DFT results

Within r2SCAN on HSE06 geometries, interstitial Rh in 4H-SiC (space group P63mc) (4H polytype, charge 0, spin 1/2, about C1 symmetry, nucleus: Si with 4 C at 1.85 to 2.01 Å and 1 Rh at 2.30 Å, 1.93 Å from the atom with the most spin) (remark: the isotropic part lacks core polarization) is found to have a ²⁹Si Fermi contact term of 14.4 MHz and an anisotropic ²⁹Si hyperfine constant b (A∥ = a + 2b) of 0.56 MHz.
Within DFT-HSE06, a defect pair of substitutional Sn and the Co interstitial in elemental silicon (charge +1, spin 1, about C2v symmetry, nucleus: Si with 4 Si at 2.35 to 2.36 Å, 4.53 Å from the atom with the most spin, mean of 4 alike) (remark: the isotropic part lacks core polarization) is found to have a ²⁹Si Fermi contact term of -4.19 MHz and an anisotropic ²⁹Si hyperfine constant b (A∥ = a + 2b) of -0.56 MHz.